DFT results

formula, space group, method, result
Sr2MgP2 (strontium magnesium phosphide), Cmc2_1, r²SCAN+SOC, spin-orbit-induced spin splitting in the valence band 0.00 meV; VB spin-splitting coefficient α 0.22 eV Å; conduction-band spin splitting 0.00 meV
CaBi6V4O20 (calcium bismuth vanadium oxide), P-1, r²SCAN+SOC, spin-orbit-induced spin splitting in the valence band 0.00 meV; VB spin-splitting coefficient α 0.00 eV Å; conduction-band spin splitting 0.00 meV; spin-splitting parameter α of the conduction band 0.00 eV Å
RbLiSiAs2, C2/m, r²SCAN+SOC, spin-orbit-induced spin splitting in the valence band 0.00 meV; VB spin-splitting coefficient α 0.00 eV Å; conduction-band spin splitting 0.00 meV; spin-splitting parameter α of the conduction band 0.00 eV Å
Cs3PaSe8, I-42m, r²SCAN+SOC, spin-orbit-induced spin splitting in the valence band 0.00 meV; conduction-band spin splitting 17 meV; spin-splitting parameter α of the conduction band 0.09 eV Å
C30H18N4, P-1, r²SCAN+SOC, spin-orbit-induced spin splitting in the valence band 0.00 meV; VB spin-splitting coefficient α 0.00 eV Å; conduction-band spin splitting 0.00 meV; spin-splitting parameter α of the conduction band 0.00 eV Å
Rb4K2In2O5 (rubidium potassium indium oxide), C2/m, r²SCAN+SOC, spin-orbit-induced spin splitting in the valence band 0.00 meV; VB spin-splitting coefficient α 0.00 eV Å; conduction-band spin splitting 0.00 meV; spin-splitting parameter α of the conduction band 0.00 eV Å
C15H17N5O, P-1, r²SCAN+SOC, spin-orbit-induced spin splitting in the valence band 0.00 meV; VB spin-splitting coefficient α 0.00 eV Å; conduction-band spin splitting 0.00 meV; spin-splitting parameter α of the conduction band 0.00 eV Å
Rb2NaRh3F12 (rubidium sodium rhodium fluoride), R-3m, r²SCAN+SOC, spin-orbit-induced spin splitting in the valence band 0.00 meV; VB spin-splitting coefficient α 0.00 eV Å; conduction-band spin splitting 0.00 meV; spin-splitting parameter α of the conduction band 0.00 eV Å
RaIr4S8 (radium iridium sulfide), C2/m, r²SCAN+SOC, spin-orbit-induced spin splitting in the valence band 0.00 meV; VB spin-splitting coefficient α 0.00 eV Å; conduction-band spin splitting 0.00 meV; spin-splitting parameter α of the conduction band 0.00 eV Å
C14H14AgN5O2, P2/c, r²SCAN+SOC, spin-orbit-induced spin splitting in the valence band 0.00 meV; VB spin-splitting coefficient α 0.00 eV Å; conduction-band spin splitting 0.00 meV; spin-splitting parameter α of the conduction band 0.00 eV Å
Ag2O (silver oxide), Cmcm, r²SCAN+SOC, spin-orbit-induced spin splitting in the valence band 0.00 meV; VB spin-splitting coefficient α 0.00 eV Å; conduction-band spin splitting 0.00 meV; spin-splitting parameter α of the conduction band 0.00 eV Å
RbAcCr2O8 (rubidium actinium chromium oxide), P-3m1, r²SCAN+SOC, spin-orbit-induced spin splitting in the valence band 0.00 meV; VB spin-splitting coefficient α 0.00 eV Å; conduction-band spin splitting 0.00 meV; spin-splitting parameter α of the conduction band 0.00 eV Å
Rb2HgCl2F2, I4/mmm, r²SCAN+SOC, spin-orbit-induced spin splitting in the valence band 0.00 meV; VB spin-splitting coefficient α 0.00 eV Å; conduction-band spin splitting 0.00 meV; spin-splitting parameter α of the conduction band 0.00 eV Å
NaTl3Ce2S6, C2/m, r²SCAN+SOC, spin-orbit-induced spin splitting in the valence band 0.00 meV; VB spin-splitting coefficient α 0.00 eV Å; conduction-band spin splitting 0.00 meV; spin-splitting parameter α of the conduction band 0.00 eV Å
AgSO3F, P2_1, r²SCAN+SOC, spin-orbit-induced spin splitting in the valence band 1 meV; conduction-band spin splitting 0.00 meV
C7H12AgBrN2O7S, P-1, r²SCAN+SOC, spin-orbit-induced spin splitting in the valence band 0.00 meV; VB spin-splitting coefficient α 0.00 eV Å; conduction-band spin splitting 0.00 meV; spin-splitting parameter α of the conduction band 0.00 eV Å